SiSn (space group P3m1, no. 156)
functional: TASK
calculated minimum direct band gap: 0.992 eV

SnMoSe4 (space group C2/m, no. 12)
functional: LDA
D(E) averaged from about 0.2 eV below to about 0.2 eV above E_F: 0.628 states/eV per atom

Ba2CuFeO3S (space group P4/nmm), on the lattice of Sr2CuFeO3S
functional: PBEsol
D(E) averaged from about 0.4 eV below to about 0.4 eV above E_F: 0.356 states/eV per atom
spin polarization ratio near the Fermi energy: -66.30 %
largest local spin magnetic moment μ_spin: 3.343 μB

Ta5Al (space group C2/m), at 3 GPa
functional: PBEsol
calculated band gap: 0.00 eV